| Crystal | Symmetry | Case | Method | Remark | Result |
|---|---|---|---|---|---|
| C40 chromium disilicide | - | uniaxial [0001] strain of +1%, laterally clamped | DFT-r2SCAN | - | energy relative to the unstrained cell 1.597 meV/atom; uniaxial stress, positive in tension 4.368 GPa |
| Zn6CdSe7 | R3m | +0.75% (0001) biaxial strain | PET-OMat-S (machine-learned potential) | - | energy relative to the unstrained cell 0.918 meV/atom; mean in-plane stress, positive in tension 0.792 GPa |
| SnPt6Ta | P4/mmm | (001) in-plane biaxial strain of -4.5%, no out-of-plane cell relaxation | PET-OMat-S (machine-learned potential) | - | energy relative to the unstrained cell 114.9 meV/atom; mean in-plane stress, positive in tension -28.50 GPa |
| RuNiAl2 | P4/mmm | +3% biaxial strain in the (100) plane, other dimensions held | PET-OMat-S (machine-learned potential) | - | energy relative to the unstrained cell 28.27 meV/atom; mean in-plane stress, positive in tension 10.97 GPa |
| Co4RuNb | F-43m | -0.75% (111) biaxial strain | MACE-MPA-0 (machine-learned potential) | - | energy relative to the unstrained cell 1.660 meV/atom; mean in-plane stress, positive in tension -2.905 GPa |
| RaN2 | C2/c | (010) in-plane biaxial strain of +1.5%, no out-of-plane cell relaxation | PET-MAD-S 1.6 (machine-learned potential) | - | energy relative to the unstrained cell 2.398 meV/atom; mean in-plane stress, positive in tension 1.264 GPa |
| Sn3Si2 | R-3m | -1% (0001) biaxial strain | MACE-MPA-0 (machine-learned potential) | - | energy relative to the unstrained cell 1.758 meV/atom; mean in-plane stress, positive in tension -0.992 GPa |
| digallium pentatelluride | Cmc2_1 | uniaxial [100] strain of +1.6%, laterally clamped | PET-MAD-S 1.6+D3(BJ) (machine-learned potential) | - | energy relative to the unstrained cell 1.589 meV/atom; uniaxial stress, positive in tension 0.966 GPa |
| Pt2Co | I4/mmm | -1% (001) biaxial strain | MACE-MPA-0 (machine-learned potential) | - | energy relative to the unstrained cell 3.200 meV/atom; mean in-plane stress, positive in tension -3.685 GPa |
| SrNaSb | P6_3/mmc | uniaxial [1-100] strain of +1%, laterally clamped | AM05 | - | energy relative to the unstrained cell 0.319 meV/atom; uniaxial stress, positive in tension 0.441 GPa |
| Ru2CoNiSi4 | Cmmm | +1.5% biaxial strain in the (010) plane, other dimensions held | DFT-r2SCAN | - | energy relative to the unstrained cell 8.060 meV/atom; mean in-plane stress, positive in tension 7.275 GPa |
| Pb2BaCs2Te4 | C2/m | under +1.2% shear between [001] and [010] | PET-OMat-S (machine-learned potential) | - | energy relative to the unstrained cell 0.100 meV/atom; shear stress 0.059 GPa |
| TaHfBa2O6 | P4/mmm | (110) in-plane biaxial strain of +2%, no out-of-plane cell relaxation | DFT-r2SCAN | doubtful | energy relative to the unstrained cell 14.01 meV/atom |
| rutile MgF2 | P42/mnm | -3% biaxial strain in the (001) plane | optB88-vdW | - | energy relative to the unstrained cell 12.89 meV/atom; mean in-plane stress, positive in tension -6.213 GPa |
| Pt8Ti | I4/mmm | +1% axial strain in the [001] direction | PET-OMat-S (machine-learned potential) | - | energy relative to the unstrained cell 0.640 meV/atom; uniaxial stress, positive in tension 1.326 GPa |
| L21 GaCo2Fe | - | +1.6% (001) biaxial strain | PET-OMat-S (machine-learned potential) | - | energy relative to the unstrained cell 3.948 meV/atom; mean in-plane stress, positive in tension 3.419 GPa |
| TiFe3Al2 | P4/mmm | -1.2% biaxial strain in the (001) plane | EAM (force field) | - | energy relative to the unstrained cell 0.351 meV/atom; mean in-plane stress, positive in tension -0.086 GPa |
| β-trilithium tantalate | C2/c | -1% axial strain in the [001] direction | MACE-MPA-0 (machine-learned potential) | - | energy relative to the unstrained cell 0.513 meV/atom; uniaxial stress, positive in tension -1.653 GPa |
| α-Bi2O3 | P21/c | +4.5% biaxial strain in the (001) plane | SevenNet-l3i5 (machine-learned potential) | - | energy relative to the unstrained cell 15.09 meV/atom; mean in-plane stress, positive in tension 2.672 GPa |
| MoW3Se4Te4 | Cm | -1% axial strain in the [100] direction | MACE-MPA-0+D3(BJ) (machine-learned potential) | - | energy relative to the unstrained cell 0.390 meV/atom; uniaxial stress, positive in tension -0.556 GPa |
| CoUP2 | P4/nmm | uniaxial [001] strain of +3%, laterally clamped | DFT (LDA) | doubtful | energy relative to the unstrained cell 6.938 meV/atom; uniaxial stress, positive in tension 4.268 GPa |
| ZrW2NbC4 | C2/m | +2.4% biaxial strain in the (001) plane, other dimensions held | PET-OMat-S (machine-learned potential) | - | energy relative to the unstrained cell 28.08 meV/atom; mean in-plane stress, positive in tension 15.54 GPa |
| Nb6C5N | P-31m | -1.5% (0001) biaxial strain | PET-OMAD-S (machine-learned potential) | - | energy relative to the unstrained cell 9.389 meV/atom; mean in-plane stress, positive in tension -9.469 GPa |
| YUO4 | P4/mmm | +1.6% biaxial strain in the (001) plane | MACE-MPA-0 (machine-learned potential) | - | energy relative to the unstrained cell 9.196 meV/atom; mean in-plane stress, positive in tension 6.983 GPa |
| CuBaPS4 | I-4 | +3% (001) biaxial strain | DFT-PBEsol | - | energy relative to the unstrained cell 5.717 meV/atom; mean in-plane stress, positive in tension 1.310 GPa |
| SnHgAg2STe3 | Cm | -0.8% (010) biaxial strain | DFT-PBEsol | - | energy relative to the unstrained cell 0.801 meV/atom; mean in-plane stress, positive in tension -0.517 GPa |
| dialuminium titanium pentaoxide | Pnnm | (010) in-plane biaxial strain of +3%, no out-of-plane cell relaxation | rigid-ion Morse (force field) | - | energy relative to the unstrained cell 21.72 meV/atom; mean in-plane stress, positive in tension 9.224 GPa |
| TlCs2Cl5 | I4mm | +0.75% axial strain in the [110] direction | PET-OMat-S (machine-learned potential) | - | energy relative to the unstrained cell 0.025 meV/atom; uniaxial stress, positive in tension 0.037 GPa |
| Zn3Au2Sc2 | C2/m | -1.2% (100) biaxial strain | PET-OMAD-S (machine-learned potential) | - | energy relative to the unstrained cell 2.149 meV/atom; mean in-plane stress, positive in tension -1.704 GPa |
| trirutile-type Bi2MgO6 | - | -1.5% axial strain in the [110] direction | DFT-PBEsol | - | energy relative to the unstrained cell 2.426 meV/atom; uniaxial stress, positive in tension -3.719 GPa |
| Al3NiLuLa2Ge2 | Amm2 | +2% axial strain in the [010] direction | MACE-MPA-0 (machine-learned potential) | - | energy relative to the unstrained cell 1.055 meV/atom; uniaxial stress, positive in tension 0.802 GPa |
| NbGeO4 | Cmmm | +2% (001) biaxial strain | PET-OMAD-S (machine-learned potential) | - | energy relative to the unstrained cell 10.73 meV/atom; mean in-plane stress, positive in tension 7.758 GPa |